Calculations on Br substituting for Se in NbSn4S8Se2 in P-3m1 (1 in 6) with PBEsol+DMFT yield a largest long-lived d-shell local moment in the paramagnetic state of 0.357 μ_B and a largest equal-time local magnetic moment of any d shell of 1.698 μ_B.
With PBEsol+DMFT, we obtain for a (10-10) film of KCoCl3 (about 12 Å thick (on the ordered crystal's own axes), with Cs for the outermost K) a largest long-lived d-shell local moment in the paramagnetic state of 2.848 μ_B and a largest equal-time local magnetic moment of any d shell of 2.876 μ_B.
With PBEsol+DMFT, we obtain for Ir replacing Mo (Ir<sub>Mo</sub>) in D019 MoCo<sub>3</sub> (1 out of 6) a largest long-lived d-shell local moment in the paramagnetic state of 0.327 μ_B and a largest equal-time local magnetic moment of any d shell of 1.776 μ_B.
With PBEsol+DMFT, we obtain for FeGa<sub>5</sub> in I4/mcm a largest long-lived d-shell local moment in the paramagnetic state of 0.578 μ_B and a largest equal-time local magnetic moment of any d shell of 1.764 μ_B.
With PBEsol+DMFT, we obtain for a (010)-oriented surface of CaTi<sub>2</sub>WO<sub>8</sub> in C2/m (slab thickness = 9.6 Å) a largest long-lived d-shell local moment in the paramagnetic state of 0.000 μ_B and a largest equal-time local magnetic moment of any d shell of 1.181 μ_B.
With PBEsol+DMFT, we obtain for an ultrathin sheet of CoSb<sub>2</sub>O<sub>3</sub>Br<sub>2</sub> in P-1 (2 layers thick) (remark: not the ground state) a largest long-lived d-shell local moment in the paramagnetic state of 2.865 μ_B and a largest equal-time local magnetic moment of any d shell of 2.890 μ_B.
Calculations on a (001)-oriented surface of TaNiGe in Pnma (slab thickness = 3.6 Å) with PBEsol+DMFT yield a largest long-lived d-shell local moment in the paramagnetic state of 0.068 μ_B, a largest equal-time local magnetic moment of any d shell of 1.013 μ_B and a quasi-particle mass in units of the bare band mass of 1.125.
With PBEsol+DMFT, we obtain for cubic perovskite BaNbO<sub>3</sub> a largest long-lived d-shell local moment in the paramagnetic state of 0.195 μ_B and a largest equal-time local magnetic moment of any d shell of 1.488 μ_B.
With PBEsol+DMFT, we obtain for Sc<sub>3</sub>Co<sub>2</sub>Ga in P4/mmm a largest long-lived d-shell local moment in the paramagnetic state of 0.289 μ_B and a largest equal-time local magnetic moment of any d shell of 1.430 μ_B.
Calculations on Pt substituting for Si in Co2FeSi in Fm-3m (1 in 8) with PBEsol+DMFT yield a largest long-lived d-shell local moment in the paramagnetic state of 2.547 μ_B and a largest equal-time local magnetic moment of any d shell of 2.751 μ_B.
Calculations on the (11-20) surface of WRuB4 in P-6m2 (7.3 Å film) with PBEsol+DMFT yield a largest long-lived d-shell local moment in the paramagnetic state of 0.120 μ_B, a largest equal-time local magnetic moment of any d shell of 1.538 μ_B and a quasi-particle mass in units of the bare band mass of 1.055.
With PBEsol+DMFT, we obtain for TaTi<sub>2</sub>Cr<sub>3</sub>P<sub>3</sub> in Amm2 a largest long-lived d-shell local moment in the paramagnetic state of 0.142 μ_B, a largest equal-time local magnetic moment of any d shell of 1.876 μ_B and a quasi-particle mass in units of the bare band mass of 1.187.
With PBEsol+DMFT, we obtain for a neutral missing Fe atom (v<sub>Fe</sub>) in FeMnAl<sub>2</sub> in P4/mmm (32-atom supercell) a largest long-lived d-shell local moment in the paramagnetic state of 2.834 μ_B and a largest equal-time local magnetic moment of any d shell of 3.128 μ_B.
Calculations on MnP-type VS with PBEsol+DMFT yield a largest long-lived d-shell local moment in the paramagnetic state of 0.439 μ_B, a largest equal-time local magnetic moment of any d shell of 1.900 μ_B and a quasi-particle mass in units of the bare band mass of 1.530.
Calculations on Cu replacing Fe (Cu<sub>Fe</sub>) (site 1 of 2) in Fe<sub>3</sub>Pd<sub>5</sub> in P4/mmm (Cu doping level: 16.7%) with PBEsol+DMFT yield a largest long-lived d-shell local moment in the paramagnetic state of 2.924 μ_B and a largest equal-time local magnetic moment of any d shell of 3.039 μ_B.
With PBEsol+DMFT, we obtain for delafossite PdCoO2 in R-3m a largest long-lived d-shell local moment in the paramagnetic state of 0.094 μ_B and a largest equal-time local magnetic moment of any d shell of 1.029 μ_B.
With PBEsol+DMFT, we obtain for Ru replacing Al (Ru<sub>Al</sub>) in A15 V<sub>3</sub>Al (1 out of 8) a largest long-lived d-shell local moment in the paramagnetic state of 0.413 μ_B and a largest equal-time local magnetic moment of any d shell of 1.935 μ_B.
Calculations on NbW<sub>4</sub> in C2/m with PBEsol+DMFT yield a largest long-lived d-shell local moment in the paramagnetic state of 0.067 μ_B, a largest equal-time local magnetic moment of any d shell of 1.699 μ_B and a quasi-particle mass in units of the bare band mass of 1.017.
With PBEsol+DMFT, we obtain for Ru<sub>3</sub>Co<sub>2</sub>Ni in P3m1 a largest long-lived d-shell local moment in the paramagnetic state of 0.975 μ_B, a largest equal-time local magnetic moment of any d shell of 1.698 μ_B and a quasi-particle mass in units of the bare band mass of 2.055.
Calculations on the (010) surface of Y2CrMnO6 in P21/c (8.5 Å film) with PBEsol+DMFT (remark: not the ground state) yield a largest long-lived d-shell local moment in the paramagnetic state of 3.847 μ_B and a largest equal-time local magnetic moment of any d shell of 3.936 μ_B.
Calculations on Mn<sub>3</sub>Rh<sub>2</sub>Se<sub>8</sub> in C2/m with PBEsol+DMFT (remark: not the ground state) yield a largest long-lived d-shell local moment in the paramagnetic state of 4.408 μ_B and a largest equal-time local magnetic moment of any d shell of 4.462 μ_B.
Calculations on a (10-10) film of Fe3Ga (about 13 Å thick) with PBEsol+DMFT yield a largest long-lived d-shell local moment in the paramagnetic state of 2.124 μ_B and a largest equal-time local magnetic moment of any d shell of 2.511 μ_B.
Calculations on CrB<sub>2</sub> in P6<sub>3</sub>/mmc with PBEsol+DMFT yield a largest long-lived d-shell local moment in the paramagnetic state of 0.163 μ_B and a largest equal-time local magnetic moment of any d shell of 1.859 μ_B.
Calculations on TiSiC<sub>2</sub> in P-4m2 with PBEsol+DMFT yield a largest long-lived d-shell local moment in the paramagnetic state of 0.064 μ_B and a largest equal-time local magnetic moment of any d shell of 1.441 μ_B.
With PBEsol+DMFT, we obtain for Ca replacing Sc (Ca<sub>Sc</sub>) in ScAg<sub>2</sub>CoF<sub>7</sub> in Imma (1 out of 4) (remark: not the ground state) a largest long-lived d-shell local moment in the paramagnetic state of 2.905 μ_B and a largest equal-time local magnetic moment of any d shell of 2.921 μ_B.
With PBEsol+DMFT, we obtain for a (110)-oriented surface of MnRu<sub>2</sub>As in Fm-3m (slab thickness = 4.2 Å) a largest long-lived d-shell local moment in the paramagnetic state of 3.618 μ_B and a largest equal-time local magnetic moment of any d shell of 3.775 μ_B.
With PBEsol+DMFT, we obtain for a (001)-oriented surface of Sc<sub>6</sub>Ru<sub>5</sub>Ge in Immm (slab thickness = 6.7 Å) a largest long-lived d-shell local moment in the paramagnetic state of 0.199 μ_B, a largest equal-time local magnetic moment of any d shell of 1.478 μ_B and a quasi-particle mass in units of the bare band mass of 1.141.
With PBEsol+DMFT, we obtain for P replacing Zn (P<sub>Zn</sub>) (4-fold site) in ordered inverse spinel Zn<sub>2</sub>TiO<sub>4</sub> (1 out of 8) a largest long-lived d-shell local moment in the paramagnetic state of 0.393 μ_B and a largest equal-time local magnetic moment of any d shell of 1.247 μ_B.
Calculations on a (110)-oriented surface of PtNi<sub>8</sub> in I4/mmm (slab thickness = 10.6 Å) with PBEsol+DMFT yield a largest long-lived d-shell local moment in the paramagnetic state of 0.754 μ_B, a largest equal-time local magnetic moment of any d shell of 1.049 μ_B and a quasi-particle mass in units of the bare band mass of 3.399.
With PBEsol+DMFT, we obtain for CuNiV<sub>2</sub>O<sub>7</sub> in Cc a largest long-lived d-shell local moment in the paramagnetic state of 1.829 μ_B and a largest equal-time local magnetic moment of any d shell of 1.882 μ_B.
Calculations on Cr2SnSi3 in C2 with PBEsol+DMFT yield a largest long-lived d-shell local moment in the paramagnetic state of 0.120 μ_B and a largest equal-time local magnetic moment of any d shell of 1.922 μ_B.
Calculations on NiGeO3 in R-3 with PBEsol+DMFT yield a largest long-lived d-shell local moment in the paramagnetic state of 1.886 μ_B and a largest equal-time local magnetic moment of any d shell of 1.917 μ_B.